Calculated properties

tetragonal Ti<sub>6</sub>GaAlC<sub>2</sub> [P4/mmm], in the Sc<sub>6</sub>GaAlC<sub>2</sub> lattice by DFT-PBEsol -> average distance from each atom to its closest neighbor 2.408 angstrom, mean distance d<sub>avg</sub> of the 2 nearest atoms from the Ti site 2.225 angstrom
GaAlB2N4 [Cm], -2.4% biaxial strain in the (001) plane by PET-OMAD-S+D3(BJ) (machine-learned potential) -> average volume per atom 7.9 A^3/atom
rhombohedral Zr<sub>3</sub>CN [R3c] by DFT-PBE -> cell length a 5.707 angstrom, lattice parameter c 15.95 angstrom, theoretical density 6.637 g/cm³, average distance from each atom to its closest neighbor 2.284 angstrom, shortest center-to-vertex distance in the C coordination polyhedron 2.303 angstrom, maximum first-shell C–neighbour separation r<sub>max</sub> 2.335 angstrom
monoclinic silver(I) carbonate [P2<sub>1</sub>/m], -0.8% [010] uniaxial strain by DFT-r2SCAN (remark: doubtful) -> direction-averaged hole mass m<sub>h</sub> (harmonic mean) 1.147 m0